Q: What does DFT-PBE give for MgO2Zn (No. 160) (+1.5% (0001) biaxial strain)?
A: The unit cell dimension a is 3.320 Å, the unit-cell parameter c is 15.75 Å, the D_calc is 4.034 g/cm³, the average nearest-neighbour interatomic distance is 2.001 Å, the minimum first-shell distance around O is 1.998 Å and the d_max from O to its first coordination shell is 2.027 Å.